Sc4Sb2N in I4/mmm; r2SCAN (remark: metallic, and in good metals electrons carry most of the heat); B/G ratio: 1.94; longitudinal sound velocity: 5.49 km s⁻¹; transverse elastic wave velocity vt: 3.03 km s⁻¹; vm: 3.38 km s⁻¹; θD: 370 K; minimal lattice thermal conductivity (k_min): 0.87 W/mK
TaTi5O12 in C2/m; r²SCAN+U; B/G ratio: 2.00; longitudinal sound velocity: 8.57 km s⁻¹; transverse elastic wave velocity vt: 4.70 km s⁻¹; vm: 5.24 km s⁻¹; θD: 707 K; minimal lattice thermal conductivity (k_min): 2.1 W/mK